crystal & symmetry & system & functional & result \\
\hline
TmAgTe2 & P-3m1 & - & PBEsol, with HSE06's band energies & percentage of hole resistivity due to acoustic phonon scattering (rounded to the nearest 5%) 5 %; momentum relaxation time τm for holes 27 fs; hole mobility parallel to the c axis of a uniaxial crystal 92 cm² V⁻¹ s⁻¹; hole mobility μh along the most favorable axis, calculated with full matrix elements 180 cm² V⁻¹ s⁻¹; p-type Seebeck coefficient magnitude predicted by that model for 10¹⁸ carriers/cm³ 420 μV/K; hole DOS effective mass from the HSE06 band structure 0.62 m_e \\
Cu12Be3Si4 & I-43d & wavelength: 633, thickness: 10 & r²SCAN & CIE 1976 colour parameter b* 2; C* (CIE L*C*h) 2; flat-surface absorptance averaged over the solar spectrum 37 %; visible light transmission (VLT) at 10 nm film thickness 19 %; photon-energy span of the hyperbolic band 0.00 eV; variation of reflectance R with polarisation at 633 nm 0 points \\
intermetallic Ti6PtPb & Pm-3 & - & linear response in PBEsol & λ 0.70 \\
Li1 S2 Sb1 & R-3m & - & r²SCAN & volume per atom 20.4 Å3/atom \\